First-principles data

r²SCAN predicts that the (100) surface of Pd4S [P-421c] (7.7 Å film) has a DOS within ~0.2 eV of EF of 0.601 states/eV per atom.
PBEsol predicts that Cu2Sb-type manganese aluminum germanide (100) (3.8-Å-thick slab) has a DOS within ~0.2 eV of EF of 0.855 states/eV per atom, a near-EF spin polarization of -34.62 % and a maximum spin magnetic moment on a single atom of 2.850 μ_B.
PBE predicts that Ag₂Al₃ (001) [C2/m, no. 12] (15.0-Å-thick slab) has a DOS within ~0.2 eV of EF of 0.403 states/eV per atom.
PBEsol gives Co₂PtPd (110) [Pmmm, no. 47] (8.7-Å-thick slab) a DOS within ~0.2 eV of EF of 1.278 states/eV per atom, a near-EF spin polarization of -72.76 % and a maximum spin magnetic moment on a single atom of 1.961 μ_B.
PBE gives TiMoP₂ [Imm2, no. 44] (remark: doubtful) a DOS within ~0.2 eV of EF of 0.210 states/eV per atom.
PBE predicts that TiNbC2 [R-3m] has a DOS within ~0.2 eV of EF of 0.316 states/eV per atom and an average vF of 6.149 10⁵ m/s.
LDA gives a (0001) film of Mg3Sn (about 10 Å thick, with Zn for the outermost Mg) (remark: doubtful) a DOS within ~0.2 eV of EF of 0.461 states/eV per atom.
revPBE gives WCu₅ (101̄0) [P6₃22, no. 182] (11.7-Å-thick slab) a DOS within ~0.2 eV of EF of 0.830 states/eV per atom.
PBE predicts that VSn₂ (010) [Fddd, no. 70] (4.7-Å-thick slab) has a DOS within ~0.2 eV of EF of 0.962 states/eV per atom.
r²SCAN gives the (100) surface of Nd2CuO4 [I4/mmm] (3.9 Å film) a DOS within ~0.2 eV of EF of 0.553 states/eV per atom, a near-EF spin polarization of 72.33 % and a maximum spin magnetic moment on a single atom of 2.575 μ_B.
LDA predicts that Zr₂CN [P4/mmm, no. 123] has a DOS within ~0.2 eV of EF of 0.251 states/eV per atom and an average vF of 7.943 10⁵ m/s.
PBE gives TaWN₂ (112̄0) [P6̄m2, no. 187] (4.4-Å-thick slab) a DOS within ~0.2 eV of EF of 0.864 states/eV per atom.
LDA predicts that WC-type niobium nitride (112̄0) (7.3-Å-thick slab) has a DOS within ~0.2 eV of EF of 0.570 states/eV per atom.
In experiments on PtFe3 (Pm-3m), the ordered moment is 2.7 μB (Cu3Au type, for Fe, 4.2 K, atomically ordered). LDA predicts that L12 PtFe₃ [Pm3̄m, no. 221] has a DOS within ~0.2 eV of EF of 1.297 states/eV per atom, an average vF of 2.940 10⁵ m/s, a near-EF spin polarization of -33.21 % and a maximum spin magnetic moment on a single atom of 2.579 μ_B.
PBEsol gives the (010) surface of TaNb2WO8 [Cmm2] (10.5 Å film) a DOS within ~0.2 eV of EF of 0.400 states/eV per atom.
LDA (VWN) gives a (001)-oriented slab of TiAu₂ (roughly 13 Å in thickness, outermost Au sites occupied by Ag) a DOS within ~0.2 eV of EF of 1.294 states/eV per atom and a maximum spin magnetic moment on a single atom of 0.000 μ_B.
r²SCAN predicts that Ag₂NiSn (100) [P4/nmm, no. 129] (6.2-Å-thick slab) has a DOS within ~0.2 eV of EF of 0.496 states/eV per atom.
PBEsol predicts that the (001) surface of WMoSi4 [I41/amd] (15.6 Å film) has a DOS within ~0.2 eV of EF of 0.316 states/eV per atom.
PW91 predicts that PdAuAl₄ (112̄0) [R3̄m, no. 166] (8.5-Å-thick slab) has a DOS within ~0.2 eV of EF of 0.439 states/eV per atom.
PBEsol gives a (001)-oriented slab of MgCuAl₂ (roughly 7 Å in thickness, outermost Al sites occupied by Zn) (remark: doubtful) a DOS within ~0.2 eV of EF of 0.346 states/eV per atom.
r²SCAN predicts that a (110)-oriented slab of radium (Ra) (roughly 11 Å in thickness, outermost Ra sites occupied by Mo) has a DOS within ~0.2 eV of EF of 0.687 states/eV per atom, a near-EF spin polarization of -76.52 % and a maximum spin magnetic moment on a single atom of 3.944 μ_B.
vdW-DF-cx gives VMoC₂ [R3̄m, no. 166] a DOS within ~0.2 eV of EF of 0.544 states/eV per atom and an average vF of 5.268 10⁵ m/s.
LDA gives Na₂Au [I4/mcm, no. 140] a DOS within ~0.2 eV of EF of 0.299 states/eV per atom.
PBE predicts that PtCuSn₂ (101̄0) [P3̄m1, no. 164] (10.6-Å-thick slab) has a DOS within ~0.2 eV of EF of 0.473 states/eV per atom.